Crystal; Symmetry; Functional; Remark; Maximum zone-center phonon frequency (no LO-TO splitting) [cm^-1]
Nb2CuSi2; Immm; MACE-MPA-0 (machine-learned potential); without LO-TO splitting; 404